Simulation summary

| Compound | Case | Theory | Remark | Lu 4d core-level binding energy shift relative to substitutional Lu on the Hf site in charge state -1 [eV] | Lu 4d BE shift due to initial-state effects, relative to the Lu-on-Hf defect at q = -1 [eV] | Final-state screening term in ΔE_B(Lu 4d) relative to Lu_Hf(q = -1) [eV] |
|---|---|---|---|---|---|---|
| baddeleyite-type hafnium(IV) oxide | Lu_Hf-Cu_i pair, charge +2, atom: Lu with 7 O at 2.14 to 2.31 Å, part of the defect | r²SCAN ΔSCF | such values missed their lab check, which had only other elements | 0.84 | 0.86 | -0.02 |